First-principles data

According to PET-MAD-S 1.6 (machine-learned potential), Sc3LiAl2 in P4/mmm has a formation energy per atom of -0.29 eV per atom.
At the DFT-LDA level, Nb5S6Ta in P-31m ((0001) in-plane biaxial strain of +1%) shows a density of states N(E) averaged over approximately E_F ± 0.4 eV of 0.596 states/eV per atom, an elastic strain energy of 2.816 meV per atom and a mean in-plane stress σ_∥ (positive = tensile) of 3.132 GPa.